Computed values

| Crystal | Symmetry | Case | Method | Result |
|---|---|---|---|---|
| monoclinic magnesium metasilicate | C2/m | neutral V_Mg defect, 30-atom cell | mBJ | net spin magnetic moment per cell 1.937 Bohr magnetons; largest single-site spin moment (m_max) 0.694 Bohr magnetons |
| monoclinic Zn5HgS4Se2 | Cm | - | GGA-PBE | volume per atom 22.3 Å³ per atom |
| monoclinic In2SeS | Pm | free-standing 2D crystal, 2 layers | PET-MAD-S 1.6+D3(BJ) (machine-learned potential) | cleaving energy 0.29 J/m² |
| rhombohedral PbSi3GeC5 | R3m | - | GFN1-xTB (tight binding) | average electron effective mass 0.43 m_e |